DFT results

Q: What does LDA give for a (11-20)-oriented PbGe2C surface (P-6m2) (5.9-Å-thick slab)?
A: The work function is 4.25 eV.

Q: What does PBEsol give for Ca6AsNSb2 (Fm-3m)?
A: The mean electron mass is 0.22 m_e.